{"formula": "non-crystalline SiCN hydrogenated to 39 at.% H (cell formula Si₃₆N₂₂C₂₈H₅₄)", "case": "reaction Si-CH3 + HF → Si-F + CH4 of one molecule with one Si-CH3 bond, at one 1.85 Å bond picked for a low product, with the attacked Si bonded to 2 N and 2 C, and the leaving C to 3 H and 1 Si at angles of 108°, 110° and 114° to the bond, at the transition state", "xc": "r2SCAN+rVV10", "remark": "the glass is a bond-switching model; the highest of 2 saddles", "net charge on the attacked Si by Bader partitioning [e]": 2.95, "q_Bader(leaving C) [e]": -0.53, "atoms-in-molecules (AIM) net charge of the molecule's fluorine [e]": -0.80, "QTAIM charge of the transferred H atom [e]": 0.27}